Calculated properties

We ran RPBE//rev-vdW-DF2 on the reaction Ir(MeCp)(cod)* → Ir(cyclo[C(CH2)CHCHCHCH])(cod)* + H* on Ir(111) precovered with 5.0 O per nm² (1.61 nm² cell, cod: 1,5-cyclooctadiene) and found that its ΔE$_{TS}$ relative to the clean surface (gas-phase reference for both) is 0.11 eV. When a C atom (bonded to 3 H and C; one of 12 alike) of intact adsorbed Hf(OtBu)4 on clean Cu(111) (coverage 0.67 per nm²) is calculated with r2SCAN ΔSCF on r2SCAN+rVV10 geometries (remark: its lab check passed, but had no case like this; a charge-transfer final state, so the main line may lie higher), the C 1s core-level binding energy (CLBE, Fermi-level reference, aligned to one measured peak) is 284.75 eV. When the gas-phase ion-pair formation e⁻ + WF6(thf) → WF6⁻ + THF⁺ + e⁻ (thf: tetrahydrofuran) is calculated with B2GP-PLYP-D3(BJ)//ωB97X-D3(BJ) (remark: not checked against measurements), the thermodynamic threshold energy at 0 K is 6.56 eV. We ran GGA-PBEsol on the band of the antisymmetric Hf-O stretch of O bonded to three Hf (mixed with the skeletal bend at Hf bonded to seven O; one mode per cell) at the reacting site before the step HfCl3* → HfCl2* + Cl* (earlier: HfCl4 dissociates at its bond to Cl) on bare monoclinic HfO2(-111) (1.3 nm² cell) (remark: such values missed their lab check in r2SCAN+rVV10) and found that its harmonic wavenumber is 687 cm^-1. When the reaction OH* + H* → H2O(g) (recombinative desorption) at two neighbouring top atoms (Al-OH and Al-H) on (0001) surface of AlN, hydrogen-terminated away from the reaction site (H on three top atoms in four, 1.00 nm² cell) is calculated with r2SCAN+rVV10, the d(O–H) at the TS (bond formed) is 1.21 Å, the transition-state interatomic distance of the Al–H bond broken in the reaction is 2.34 Å, the transition-state interatomic distance of the Al–O bond broken in the reaction is 1.81 Å and the lower bound on the imaginary frequency of the transition state is 1238 cm^-1. We ran HSE06 on r2SCAN+rVV10 geometries on tetragonal (P42/nmc) ZrO2 with Ce on 6.25% of the cation sites (clamped to the polar phase's (001) plane at +2% biaxial strain, in its own lowest orientation, one quasi-random Zr30Ce2O64 cell) (remark: the same calculation in r2SCAN+rVV10 missed its lab check; the tetragonal cell is distorted, and is tetragonal only on average) and found that its relative energy (polar Pca2_1 film = 0) is -39.2 meV per formula unit. We ran harmonic transition-state theory on optB88-vdW//rev-vdW-DF2 on the reaction Al(C2H5)2Cl* → Al(C2H5)2* + Cl* on Al-terminated NiAl(100) (remark: the same calculation in rev-vdW-DF2 missed its lab check on barriers) and found that its lg(k$_{fwd}$/s⁻¹) at 200 °C is 11.2, its lg(k$_{fwd}$/s⁻¹) at 300 °C is 11.4, its lg(k$_{fwd}$/s⁻¹) at 400 °C is 11.6, its log10(k$_{rev}$/s⁻¹) at 300 °C, per site at unit coverages is 9.2 and its log10 of the reactive uptake coefficient per gas-surface collision at T = 300 °C is 0.0. When an O atom (bonded to 1 In, 1 Ga and 1 Zn; 3.48 Å from the defect) at an O vacancy holding one H (charge -1; as H on metal; the missing O was bonded to 2 Ga and 1 Zn; nearest metals Ga at 1.5 Å, Ga at 1.7 Å, Zn at 2.1 Å, Zn at 3.2 Å and Zn at 3.4 Å) in amorphous 1:1:2 indium-gallium-zinc oxide is calculated with r2SCAN meta-GGA (remark: not checked against measurements; a learned potential made the glass; metals trap two of the electrons, and in HSE06 such forms are almost never as stable as charge +1; without the cell's charged background, about 0.2 eV higher per unit of positive charge; with the core hole its sign may differ), the O 1s XPS binding energy shift (initial-state approximation) referenced to the mean of all O sites in the defect-free film is -0.29 eV and the initial-state ΔBE(O 1s) vs. the same atom without the defect is -0.12 eV. We ran harmonic transition-state theory on RPBE//rev-vdW-DF2 on Al(CH$_{3}$)$_{2}$Cl$_{2}$(ads) → Al(CH$_{3}$)Cl$_{2}$(ads) + CH$_{3}$(ads) on mixed-terminated (Al/Ru) RuAl(110) (remark: a bond is so stretched that an adsorbate may be little more than its pieces; further bonds break past the saddle) and found that its lg(k$_{fwd}$/s⁻¹) at 200 °C is 11.9, its lg(k$_{fwd}$/s⁻¹) at 300 °C is 12.0 and its lg(k$_{fwd}$/s⁻¹) at 400 °C is 12.0. We ran ωB97M-V/C-PCM//B3LYP-D4 on the aqueous oxidation of the Si-Si bond of Si(AsH2)(SiH3)(OH)-SiH3 (a cluster model of silicon with arsenic) by H2O2 (3 further explicit waters, etchant at 1 mol/L, multistep oxidation) (remark: this method missed its lab check; the change with temperature is unreliable) and found that its log10 of the reaction rate per bond in 1/s from the Eyring equation at 80 °C with 1 M etchant is -2.1. We ran PBEsol on HSE06 geometries on a complex of a N substitutional on O and a N substitutional on O in ordered Hf$_{0.5}$Zr$_{0.5}$O$_{2}$ (space group #7) (polar orthorhombic phase, Hf and Zr in alternate (001) planes, charge +3, spin 1/2, on the O site with 2 Hf and 1 Zr at a mean 2.11 Å and the O site with 2 Hf and 2 Zr at a mean 2.19 Å, about C1 symmetry, nucleus: Zr with 5 O at 1.97 to 2.20 Å and 2 N at 2.26 to 2.42 Å, 2.42 Å from the atom with the most spin) (remark: the isotropic part lacks core polarization) and found that its Zr-91 spin-dipolar hyperfine constant A$_{dip}$ (A∥ = A$_{iso}$ + 2A_dip) is -8.00 MHz. When Hf on Al's site next to a vacancy of O in α-Al2O3 (space group R-3c) (charge +1, atom: Hf with 5 O at 1.99 to 2.27 Å, part of the defect) is calculated with r2SCAN meta-GGA (remark: the vacancy's electrons may be shared out unevenly), the ground-state q$_{Bader}$(Hf) is 1.50 e. When the gas-phase protolysis Rh(CH2CHCHCH2)Cp + HI → Rh(CH2CHCHCH2)I + CpH is calculated with transition-state theory with Eckart tunneling on ωB97M-V//ωB97X-D3(BJ) (remark: this method missed its lab check on rates), the log10 of the ratio of reaction rate to collision rate at 100 °C in the high-pressure limit is -14.3, the log10 of the ratio of reaction rate to collision rate at 200 °C in the high-pressure limit is -12.3, the log10 of the ratio of reaction rate to collision rate at 300 °C in the high-pressure limit is -10.9 and the log10 of the ratio of reaction rate to collision rate at 400 °C in the high-pressure limit is -10.0. When an N atom (bonded to 1 Al at 1.89 Å and 3 Ga at 1.95 to 1.96 Å; 3.3 Å from the defect's centre; 4.1 Å into the Al0.25Ga0.75N from the interface at the N face (000-1) of GaN) at an N vacancy (charge 0; spin moment 1 μB; 4.1 Å into the Al0.25Ga0.75N from the interface at the N face (000-1) of GaN) in a stack of epitaxial Al$_{0.25}$Ga$_{0.75}$N on GaN(0001) with no misfit strain relaxation is calculated with r2SCAN ΔSCF on HSE06 geometries (remark: atoms' shifts narrowly missed their lab check; one small model of the interface; the alloy is an ordered stand-in; the mean of any spin-split line; includes this model's interface dipole), the N 1s core-level shift (CLS) from the mean binding energy inside the GaN in the absence of the defect is -0.24 eV. We ran RPBE//r2SCAN+rVV10 on the reaction OH* + N2H4 → NHNH2* + H2O (surface group's replacement) on hydroxylated wz-ZnO(0001) with 5.6 bridging OH per nm² (1.08 nm² cell) (remark: not checked against measurements; the polar slab has an unscreened field; the product isn't quite the equation's) and found that its reaction energy from separated reactants to separated products is -0.06 eV, its reaction energy excluding product desorption (separated reactants to adsorbed products) is -0.61 eV and its ΔE$_{des}$ of the gaseous product is 0.55 eV. We ran HISS on an O vacancy with added Cl near the interface of amorphous ZrO2 on amorphous Al2O3 (0.1 Å into the amorphous Al2O3 from interface 1) (remark: one site in one model; the same calculation in HSE06 missed its lab check) and found that its (+1/0) charge transition level above the VBM of amorphous ZrO$_{2}$ is 5.17 eV.